Relaxed structures from a DFT study of the aqueous cleavage of the Si-N bond of SiF3-N(SiH3)2 (a cluster model of silicon nitride) by acetic acid; 3 further explicit waters

They can include metastable forms and fragments. Learned potentials proposed many of the starting structures.

The reactants' complex (2 C, 3 F, 16 H, 1 N, 5 O and 3 Si atoms, singlet), relaxed in B3LYP-D4 in a continuum of water:
30
pbc="F F F"
F 0.102 1.373 0.902
Si -0.107 1.726 -0.636
F -0.157 3.322 -0.643
F 1.234 1.325 -1.383
N -1.481 1.077 -1.346
Si -1.481 -0.212 -2.563
Si -3.083 1.716 -0.934
O 0.56 -1.868 1.99
C -0.212 -1.646 1.056
C -1.702 -1.591 1.223
O 0.21 -1.407 -0.17
O 2.776 -1.496 -0.504
O 2.289 0.095 3.005
O 3.753 0.679 0.778
H -0.104 -0.452 -3.034
H -2.328 0.267 -3.684
H -2.089 -1.444 -2.02
H -2.994 2.338 0.406
H -4.029 0.577 -0.933
H -3.517 2.72 -1.933
H 1.228 -1.445 -0.252
H -2.01 -2.216 2.07
H -1.976 -0.547 1.45
H -2.222 -1.888 0.304
H 2.97 -1.442 -1.452
H 1.718 -0.632 2.677
H 2.823 -0.303 3.71
H 3.245 0.546 1.618
H 3.176 -0.678 -0.103
H 3.41 1.505 0.402

The products' complex (2 C, 3 F, 16 H, 1 N, 5 O and 3 Si atoms, singlet), relaxed in B3LYP-D4 in a continuum of water:
30
pbc="F F F"
F -1.066 -4.053 1.237
Si -0.193 -2.774 0.732
F 1.204 -3.446 1.395
F -0.087 -1.517 1.777
N 1.328 0.82 0.459
Si 2.746 0.037 -0.375
Si 1.383 1.053 2.27
O -1.747 -2.107 0.103
C -1.982 -0.945 -0.427
C -3.391 -0.752 -0.913
O -1.121 -0.057 -0.537
O 0.954 3.235 -0.8
O -1.518 2.438 -1.593
O 0.449 -2.694 -0.789
H 3.89 0.935 -0.123
H 2.941 -1.284 0.246
H 2.395 -0.044 -1.804
H 2.1 -0.097 2.847
H 2.147 2.303 2.458
H -0.007 1.183 2.736
H 0.442 0.322 0.187
H -4.092 -0.962 -0.092
H -3.543 0.265 -1.291
H -3.594 -1.482 -1.712
H 0.036 3.056 -1.131
H 1.202 1.782 0.015
H -1.63 2.361 -2.552
H -1.454 1.508 -1.265
H 0.868 3.983 -0.189
H 1.339 -3.068 -0.87

An intermediate (2 C, 3 F, 16 H, 1 N, 5 O and 3 Si atoms, singlet), relaxed in B3LYP-D4 in a continuum of water:
30
pbc="F F F"
F 0.091 -0.157 -0.484
Si -0.933 1.132 -1.046
F 0.232 1.519 -2.132
F -1.858 2.469 -1.554
N -2.173 -0.003 -1.491
Si -3.718 0.607 -2.044
Si -1.864 -1.719 -1.385
O 2.907 0.365 1.718
C 3.42 0.028 0.649
C 4.899 -0.089 0.452
O 2.716 -0.262 -0.428
O -0.611 -1.678 2.673
O -0.781 1.795 0.495
O 0.438 0.658 2.413
H -4.615 -0.559 -2.235
H -3.631 1.315 -3.345
H -4.363 1.499 -1.05
H -3.042 -2.427 -1.944
H -0.679 -2.14 -2.169
H -1.702 -2.194 0.013
H -0.989 -1.96 1.821
H 5.212 0.602 -0.346
H 5.43 0.144 1.382
H 5.143 -1.109 0.118
H -0.067 1.14 1.659
H -1.358 -1.689 3.294
H -1.241 2.633 0.651
H 0.01 -0.265 2.526
H 1.394 0.52 2.093
H 1.734 -0.174 -0.301

An intermediate (2 C, 3 F, 16 H, 1 N, 5 O and 3 Si atoms, singlet), relaxed in B3LYP-D4 in a continuum of water:
30
pbc="F F F"
F -0.354 -1.767 2.443
Si 0.424 -1.213 1.058
F 1.68 -0.684 1.953
F 0.527 -2.737 0.486
N 1.445 -0.662 -0.541
Si 3.243 -0.852 -0.387
Si 0.804 -1.365 -2.085
O -1.052 2.129 -0.647
C 0.072 2.698 -1.047
C -0.118 4.055 -1.655
O 1.166 2.149 -0.927
O -2.941 -2.403 3.221
O -3.081 -0.021 1.866
O -0.774 -0.192 0.607
H 3.516 -2.147 0.263
H 3.783 -0.85 -1.767
H 3.769 0.296 0.372
H -0.648 -1.58 -1.955
H 1.106 -0.391 -3.154
H 1.527 -2.632 -2.314
H -1.636 -0.171 1.128
H 0.845 4.476 -1.965
H -0.791 3.972 -2.522
H -0.605 4.718 -0.923
H -3.804 0.02 1.221
H 1.296 0.373 -0.612
H -3.204 -0.876 2.347
H -3.316 -3.176 2.771
H -1.995 -2.405 2.98
H -0.882 1.238 -0.216

An intermediate (2 C, 3 F, 16 H, 1 N, 5 O and 3 Si atoms, singlet), relaxed in B3LYP-D4 in a continuum of water:
30
pbc="F F F"
F 0.035 0.813 0.793
Si -0.255 -0.813 0.351
F -0.028 -1.295 1.932
F -0.488 -2.391 -0.153
N 1.658 -1.015 -0.013
Si 2.092 -1.305 -1.762
Si 2.7 0.271 0.751
O -0.41 -0.265 -1.348
C -1.317 0.403 -2.007
C -0.925 0.773 -3.406
O -2.418 0.701 -1.519
O -0.532 1.755 3.337
O -2.793 0.309 2.914
O -2.03 -0.599 0.643
H 1.16 -2.251 -2.393
H 2.166 0.003 -2.435
H 3.446 -1.905 -1.708
H 2.374 0.383 2.181
H 4.092 -0.211 0.585
H 2.52 1.522 -0.003
H -2.339 -0.255 1.562
H -0.649 -0.138 -3.958
H -1.743 1.293 -3.918
H -0.032 1.416 -3.37
H -2.025 0.868 3.2
H 1.897 -1.891 0.476
H -2.872 -0.39 3.582
H -0.644 2.718 3.332
H -0.21 1.53 2.441
H -2.434 -0.032 -0.087

An intermediate (2 C, 3 F, 16 H, 1 N, 5 O and 3 Si atoms, singlet), relaxed in B3LYP-D4 in a continuum of water:
30
pbc="F F F"
F -0.69 2.829 0.301
Si -0.667 1.204 -0.146
F -2.287 0.975 0.229
F -1.049 1.582 -1.746
N 1.283 1.466 -0.713
Si 1.553 1.375 -2.5
Si 2.06 2.906 0.058
O -0.601 -1.379 2.84
C -0.685 -2.505 2.17
C -0.891 -3.722 3.02
O -0.594 -2.554 0.938
O -0.473 -0.53 -0.689
O -0.088 0.687 1.405
O -1.746 -1.4 -2.792
H 3.02 1.259 -2.686
H 0.898 0.183 -3.064
H 1.09 2.637 -3.105
H 3.518 2.764 -0.171
H 1.791 2.908 1.506
H 1.575 4.118 -0.626
H -0.504 -1.278 -0.012
H -1.764 -3.573 3.672
H -1.028 -4.611 2.395
H -0.013 -3.854 3.672
H -2.665 -1.088 -2.816
H 1.745 0.642 -0.304
H -0.978 -0.825 -1.512
H -1.345 -1.045 -3.603
H -0.043 1.404 2.052
H -0.425 -0.575 2.228

An intermediate (2 C, 3 F, 16 H, 1 N, 5 O and 3 Si atoms, singlet), relaxed in B3LYP-D4 in a continuum of water:
30
pbc="F F F"
F -0.846 -2.012 0.871
Si -1.438 -0.565 0.228
F -2.61 -0.461 1.432
F -2.419 -1.405 -0.835
N -0.11 0.337 1.487
Si -0.916 1.295 2.792
Si 1.203 -0.755 2.089
O -0.011 -0.541 -0.954
C 0.572 -1.35 -1.723
C 0.087 -2.73 -1.997
O 1.648 -0.966 -2.315
O 0.064 2.778 -1.162
O 2.297 1.367 -1.632
O -1.804 0.983 -0.429
H -1.408 0.354 3.815
H -1.981 2.135 2.219
H 0.134 2.158 3.382
H 2.214 0.135 2.711
H 0.641 -1.641 3.124
H 1.823 -1.48 0.969
H 1.915 0.019 -2.047
H 0.762 -3.249 -2.685
H -0.927 -2.671 -2.418
H 0.01 -3.273 -1.044
H -0.249 3.258 -1.943
H 0.354 1.029 0.882
H 2.811 1.829 -2.312
H 1.473 1.916 -1.488
H -0.665 2.142 -0.931
H -2.624 1.364 -0.086

An intermediate (2 C, 3 F, 16 H, 1 N, 5 O and 3 Si atoms, singlet), relaxed in B3LYP-D4 in a continuum of water:
30
pbc="F F F"
F 2.534 0.429 -1.692
Si 0.886 0.772 -1.598
F 1.137 2.243 -2.26
F -0.759 1.226 -1.316
N 0.422 -0.573 -2.579
Si -1.269 -1.006 -2.736
Si 1.67 -1.508 -3.38
O -0.803 0.695 1.908
C -2.016 0.908 1.809
C -2.96 0.847 2.965
O -2.578 1.207 0.656
O 1.261 0 3.693
O 1.036 0.651 0.11
O 2.911 -0.043 1.559
H -1.337 -2.271 -3.507
H -2.057 0.014 -3.469
H -1.903 -1.251 -1.418
H 0.995 -2.481 -4.274
H 2.548 -0.66 -4.221
H 2.508 -2.279 -2.428
H 0.425 0.2 3.22
H -3.492 1.807 3.051
H -3.714 0.069 2.77
H -2.418 0.625 3.891
H 1.904 0.336 0.651
H 1.102 -0.844 4.144
H 0.25 0.709 0.748
H 2.397 -0.109 2.412
H 3.231 -0.939 1.368
H -1.911 1.224 -0.077
